[rev-vdW-DF2//r2SCAN+rVV10] clean amorphous Al2O3 surface, reaction Al(CF3COO)* + CF3COOH(g) → Al(CF3COO)2* + H* (on O) at a top Al atom (originally bonded to 3 O), cell area 1.11 nm² (remark: not checked against measurements; one patch of a glass that a learned potential made): ligand uptake energy (negative = exothermic) = -2.93 eV
[rev-vdW-DF2//r2SCAN+rVV10] HfF4(100) slab, reaction Hf* + F* + CH3SH(g) → Hf(SCH3)* + HF(g) at a top Hf atom (originally bonded to 6 F), cell area 1.52 nm² (remark: not checked against measurements): ligand uptake energy (negative = exothermic) = 0.57 eV
[HSE06-D3(BJ)//r2SCAN+rVV10] chlorinated m-HfO2(-111) with 9.2 Cl/nm², reaction HfBr* + Cl* + HBr(g) → HfBr2* + HCl(g) at a top Hf atom (originally bonded to 4 O and 3 Cl), cell area 1.31 nm² (remark: not checked against measurements; includes the strain of a crowded layer; may include a rearrangement of the surface): ligand uptake energy (negative = exothermic) = -0.06 eV
[rev-vdW-DF2//r2SCAN+rVV10] LaF3(0001), reaction La* + F* + Hdmae(g) → La(dmae)* + HF(g) (dmae = 2-dimethylaminoethoxide) at a top La atom (originally bonded to 9 F), 1.33 nm² cell (remark: not checked against measurements): ligand uptake energy (negative = exothermic) = -0.17 eV
[rev-vdW-DF2//r2SCAN+rVV10] α-AlF3(11-20), reaction Al* + F* + Hacac(g) → Al(acac)* + HF(g) at a top Al atom (originally bonded to 5 F), 1.39 nm² cell (remark: not checked against measurements): ligand uptake energy (negative = exothermic) = -1.31 eV
[r2SCAN+rVV10] ScF3 (100) facet at its site of sixfold coordination, reaction Sc(CH3)* + F* + Al(CH3)3(g) → Sc(CH3)2* + AlF(CH3)2(g) at a top Sc atom (originally bonded to 6 F), cell area 1.62 nm² (remark: not checked against measurements): ligand uptake energy (negative = exothermic) = 0.77 eV
[HSE06-D3(BJ)//r2SCAN+rVV10] (101) facet of anatase TiO2, fluorinated with 10.3 F per nm², reaction Ti(hfac)* + F* + Hhfac(g) → Ti(hfac)2* + HF(g) at a top Ti atom (originally bonded to 4 O and 2 F), cell area 1.16 nm² (remark: not checked against measurements; a state may be metastable; crowded by its periodic images): ligand uptake energy (negative = exothermic) = 1.11 eV
[RPBE//r2SCAN+rVV10] bare wurtzite ZnO(10-10), reaction Zn(OCH3)* + CH3OH(g) → Zn(OCH3)2* + H* (on O) at a top Zn atom (originally bonded to 3 O), 1.34 nm² cell (remark: not checked against measurements; a state may be metastable): ligand uptake energy (negative = exothermic) = -0.66 eV
[ωB97M-V//r2SCAN+rVV10] β-ZrF4(100) with one extra ZrF4 unit, reaction Zr(CH3)2* + F* + CH4(g) → Zr(CH3)3* + HF(g) at the added Zr atom (originally bonded to 6 F), cell area 1.54 nm² (remark: not checked against measurements): ligand uptake energy (negative = exothermic) = 2.88 eV
[rev-vdW-DF2//r2SCAN+rVV10] a-GaF3, reaction Ga(CH3)* + F* + CH4(g) → Ga(CH3)2* + HF(g) at a top Ga atom (originally bonded to 5 F), cell area 1.39 nm² (remark: not checked against measurements; a state may be metastable; one site of one small amorphous model): ligand uptake energy (negative = exothermic) = 1.76 eV
[ωB97M-V//r2SCAN+rVV10] fluorinated β-Ga2O3(010) with 11.6×10¹⁴ F/cm², reaction GaCl2* + F* + SiCl4(g) → GaCl3* + SiFCl3(g) at a top Ga atom (originally bonded to 3 F and 2 O), cell area 1.37 nm² (remark: not checked against measurements; a state may be metastable; the surface is metastable, as it has a lower form): ligand uptake energy (negative = exothermic) = 0.04 eV
[r2SCAN+rVV10] β-ZrF4(100) with one extra ZrF4 unit, reaction Zr* + F* + CH3OH(g) → Zr(OCH3)* + HF(g) at the added Zr atom (originally bonded to 6 F), cell area 1.54 nm² (remark: not checked against measurements; a state may be metastable): ligand uptake energy (negative = exothermic) = 0.04 eV
[RPBE//r2SCAN+rVV10] SiO2(101) (α-cristobalite) with 4.9 F nm⁻², reaction Si* + F* + NH3(g) → Si(NH2)* + HF(g) at a top Si atom (originally bonded to 3 O and 1 F), cell area 1.63 nm² (remark: not checked against measurements): ligand uptake energy (negative = exothermic) = 0.79 eV
[RPBE//r2SCAN+rVV10] bare monoclinic HfO2(-111), reaction Hf(hfac)2* + Hhfac(g) → Hf(hfac)3* + H* (on O) at a top Hf atom (originally bonded to 6 O), 1.31 nm² cell (remark: not checked against measurements; a state may be metastable; crowded by its periodic images; the last uptake includes an O atom's return to its site): ligand uptake energy (negative = exothermic) = 1.37 eV
[rev-vdW-DF2//r2SCAN+rVV10] InF3(01-12) slab, reaction InCl2* + F* + HCl(g) → InCl3* + HF(g) at a top In atom (originally bonded to 6 F), cell area 1.17 nm² (remark: not checked against measurements; a state may be metastable): ligand uptake energy (negative = exothermic) = 0.05 eV
[ωB97M-V//r2SCAN+rVV10] β-Si3N4(0001) with 6.0 F and 6.0 NH per nm², reaction Si* + F* + SiH4(g) → SiH* + SiH3F(g) at a top Si atom (originally bonded to 3 N and 1 F), 1.50 nm² cell (remark: not checked against measurements): ligand uptake energy (negative = exothermic) = 0.39 eV
[rev-vdW-DF2//r2SCAN+rVV10] BaF2(111) slab, reaction Ba* + F* + Hacac(g) → Ba(acac)* + HF(g) at a top Ba atom (originally bonded to 7 F), cell area 1.48 nm² (remark: not checked against measurements): ligand uptake energy (negative = exothermic) = 0.39 eV
[RPBE//r2SCAN+rVV10] CoCl2(10-14) slab, reaction Co(NMe3)* + NMe3(g) → Co(NMe3)2* at a top Co atom (originally bonded to 5 Cl), cell area 1.49 nm² (remark: not checked against measurements): ligand uptake energy (negative = exothermic) = 0.55 eV
[rev-vdW-DF2//r2SCAN+rVV10] a-HfOF2, reaction HfCl* + F* + HCl(g) → HfCl2* + HF(g) at a top Hf atom (originally bonded to 6 F), cell area 1.39 nm² (remark: not checked against measurements; one site of one small amorphous model): ligand uptake energy (negative = exothermic) = 0.25 eV
[HSE06-D3(BJ)//r2SCAN+rVV10] ZnF2(110), reaction Zn(py)* + pyridine(g) → Zn(py)2* (py = pyridine) at a top Zn atom (originally bonded to 5 F), 1.65 nm² cell (remark: not checked against measurements; a state may be metastable): ligand uptake energy (negative = exothermic) = -0.56 eV
[rev-vdW-DF2//r2SCAN+rVV10] NiCl2(10-14) slab, reaction NiBr* + Cl* + HBr(g) → NiBr2* + HCl(g) at a top Ni atom (originally bonded to 5 Cl), cell area 1.44 nm² (remark: not checked against measurements): ligand uptake energy (negative = exothermic) = -0.15 eV
[HSE06-D3(BJ)//r2SCAN+rVV10] CaF2(111), reaction CaCl* + F* + SiCl4(g) → CaCl2* + SiFCl3(g) at a top Ca atom (originally bonded to 7 F), 1.52 nm² cell (remark: not checked against measurements): ligand uptake energy (negative = exothermic) = -0.68 eV